compound, space group, case, functional, remark, result, measured
Ag1 Cu1 Ir1, No. 156, at the lattice parameters of CoAgCu, PBEsol, -, density of states within about 0.2 eV of the Fermi level 0.675 states/eV per atom, -
Al2 Ba1 Mg2, No. 8, -, PBE, -, density of states within about 0.2 eV of the Fermi level 0.527 states/eV per atom, -
delafossite PdCoO2, R-3m, -0.5% uniaxial strain along [11-20], PW91, doubtful, density of states within about 0.2 eV of the Fermi level 0.186 states/eV per atom, -
C1 Hf1 Ti1, No. 160, +1% (0001) biaxial strain, SCAN, -, density of states within about 0.2 eV of the Fermi level 0.608 states/eV per atom; mean Fermi velocity 3.315 10⁵ m/s, -
alpha-tin, -, +0.5% (111) biaxial strain, r²SCAN, -, density of states within about 0.2 eV of the Fermi level 0.020 states/eV per atom, -
Ge2 Ni1 Pd1, No. 11, -0.5% (001) biaxial strain, PBE, -, "density of states within about 0.2 eV of the Fermi level 0.374 states/eV per atom; energy relative to the unstrained cell 0.457 meV/atom; mean in-plane stress, positive in tension -0.848 GPa", -
D03-ordered triiron aluminide, -, -, PBEsol, -, density of states within about 0.2 eV of the Fermi level 0.885 states/eV per atom; mean Fermi velocity 2.525 10⁵ m/s; spin polarisation near the Fermi level -46.84 %; largest spin moment on one atom 2.397 μB, "ordered moment 2.14 μB (ordered bcc, for Fe, Fe site with eight Fe neighbours)"
Mo1 N2 W1, No. 156, -1.5% (101̄0) biaxial strain, PBEsol, -, "density of states within about 0.2 eV of the Fermi level 0.331 states/eV per atom; energy relative to the unstrained cell 11.38 meV/atom; mean in-plane stress, positive in tension -12.37 GPa", -
iron platinum (FePt), No. 221, -, r²SCAN, not the ground state, density of states within about 0.2 eV of the Fermi level 1.081 states/eV per atom; mean Fermi velocity 3.558 10⁵ m/s; spin polarisation near the Fermi level -74.35 %; largest spin moment on one atom 3.280 μB, "FePt (CuAuI type, P4/mmm): ordered moment 2.8 μB (for Fe, 300 K, ordered, moment parallel to c, neutron diffraction)"
A15 Mo₃Al, No. 223, +2.4% (001) biaxial strain, r²SCAN, -, "density of states within about 0.2 eV of the Fermi level 0.454 states/eV per atom; energy relative to the unstrained cell 25.55 meV/atom; mean in-plane stress, positive in tension 10.94 GPa", -
Cu1 S1 Se1 Zn1, No. 156, "+2% equibiaxial strain in (101̄0), other strain components zero", PBE, -, "density of states within about 0.2 eV of the Fermi level 0.511 states/eV per atom; mean Fermi velocity 3.655 10⁵ m/s; energy relative to the unstrained cell 7.186 meV/atom; mean in-plane stress, positive in tension 2.813 GPa", -
Nb1 Si4 Ta1 Ti2, No. 47, -1.6% (010) biaxial strain, PBE, "doubtful: the k-mesh, or the interpolation on it, may be too coarse", density of states within about 0.2 eV of the Fermi level 0.528 states/eV per atom, -
copper peroxide (CuO₂), No. 63, external pressure of 20 GPa, PBE+D3(BJ), -, density of states within about 0.2 eV of the Fermi level 0.777 states/eV per atom, -
Nb1 O6 Sr2 Ti1, No. 123, external pressure of 4 GPa, PBEsol, -, density of states within about 0.2 eV of the Fermi level 0.183 states/eV per atom, -
D022 NbAl3, I4/mmm, "+2.25% biaxial strain in the (001) plane, other dimensions held", MS2, -, "density of states within about 0.2 eV of the Fermi level 0.126 states/eV per atom; energy relative to the unstrained cell 16.86 meV/atom; mean in-plane stress, positive in tension 7.205 GPa", -
Al1 In1 O3, No. 221, external pressure of 6 GPa, LDA, -, density of states within about 0.2 eV of the Fermi level 0.239 states/eV per atom, -
Co3 Mo3 Ta2, No. 38, -, LDA, -, density of states within about 0.2 eV of the Fermi level 1.274 states/eV per atom, -
IrCo2, P-3m1, -1.2% uniaxial strain along [0001], PBEsol, not the ground state, "density of states within about 0.2 eV of the Fermi level 1.326 states/eV per atom; mean Fermi velocity 3.209 10⁵ m/s; spin polarisation near the Fermi level -16.66 %; largest spin moment on one atom 1.593 μB; energy relative to the unstrained cell 2.467 meV/atom; uniaxial stress, positive in tension -5.291 GPa", -
Si4 Sn1, No. 12, at the lattice parameters of GeSi₄, revTPSS, -, density of states within about 0.2 eV of the Fermi level 0.102 states/eV per atom, -
Ge1 Si3 Sn2, No. 44, "uniaxial [010] strain of +3%, laterally clamped", PW91+SOC, -, density of states within about 0.2 eV of the Fermi level 0.111 states/eV per atom, -
SiC, Pm, -, PBE, -, density of states within about 0.2 eV of the Fermi level 0.191 states/eV per atom, -
Na1 O4 Zn1, No. 10, uniaxial strain ε = -0.75% along [010], PBEsol, -, "density of states within about 0.2 eV of the Fermi level 0.727 states/eV per atom; energy relative to the unstrained cell 0.119 meV/atom; uniaxial stress, positive in tension -0.556 GPa", -
WCoPtNi, Pmmm, -, PBE, -, density of states within about 0.2 eV of the Fermi level 1.307 states/eV per atom, -
zirconium ditelluride (ZrTe₂), No. 164, "+2% equibiaxial strain in (0001), other strain components zero", r2SCAN+rVV10, -, density of states within about 0.2 eV of the Fermi level 0.248 states/eV per atom; mean Fermi velocity 4.593 10⁵ m/s, -
Au1 Pd2, No. 71, -, PBEsol+SOC, -, density of states within about 0.2 eV of the Fermi level 1.246 states/eV per atom, -
Pt2 Si2 Th1, No. 129, -, SCAN, -, density of states within about 0.2 eV of the Fermi level 0.314 states/eV per atom, -
Al2 Co1 Cu1, No. 225, at the lattice parameters of IrCoAl₂, r²SCAN, -, density of states within about 0.2 eV of the Fermi level 0.500 states/eV per atom; mean Fermi velocity 5.227 10⁵ m/s; spin polarisation near the Fermi level -43.59 %; largest spin moment on one atom 0.685 μB, -
Al4 Cu3 Pt1, No. 123, -, PBEsol, -, density of states within about 0.2 eV of the Fermi level 0.260 states/eV per atom, -
Mg1 Sn1 Te2, No. 166, external pressure of 3 GPa, PBE, doubtful, density of states within about 0.2 eV of the Fermi level 0.067 states/eV per atom, -
Bi2 C1 Se1, No. 8, -, PBE, -, density of states within about 0.2 eV of the Fermi level 0.113 states/eV per atom, -
Ag2 Cu1 Sn1, No. 25, uniaxial strain ε = +0.5% along [001], PBEsol, -, "density of states within about 0.2 eV of the Fermi level 0.270 states/eV per atom; energy relative to the unstrained cell 0.093 meV/atom; uniaxial stress, positive in tension 0.314 GPa", -
L12 Pt3Zn, Pm-3m, -, LDA, -, density of states within about 0.2 eV of the Fermi level 0.827 states/eV per atom; mean Fermi velocity 4.576 10⁵ m/s, -